Computed values

Ca2LaCu4Ga2 in C2/m, neutral Cu vacancy (10-fold site), 27-atom cell, from the pure elements
functional: r2SCAN
formation energy: 0.54 eV